Within PET-OMAD-S+D3(BJ) (machine-learned potential), a two-dimensional crystal of ordered ScSbSe1.5Te1.5 (space group Cm) (1 layer) is found to have a cleaving energy of 0.79 J/m^2.